* clean Cu(111) vs. a-Si₃N₄, σ(NH₂) = 4.3 nm⁻², σ(NH) = 4.3 nm⁻², initial uptake of tetrakis(tert-butoxo)hafnium with no inhibitor, at 10 Pa precursor: transition-state theory on optB88-vdW//r2SCAN+rVV10 (no better than guessing on published processes) (remark: r2SCAN+rVV10 missed its lab check on sticking probabilities; first steps on ideal surfaces, not a film's selectivity; one patch of a glass that a learned potential made; the limits are for a further step that takes 1 s or no time; the slab has a lower form; this approach missed its lab check on selectivity) lower limit of log10 of the uptake rate on Cu(111) over that on Si3N4 (250 °C) -3.7, lower limit of log10 of the uptake rate on Cu(111) over that on Si3N4 (350 °C) -4.7, upper limit of log10 of the uptake rate on Cu(111) over that on Si3N4 (250 °C) -0.7, upper limit of log10 of the uptake rate on Cu(111) over that on Si3N4 (350 °C) -0.3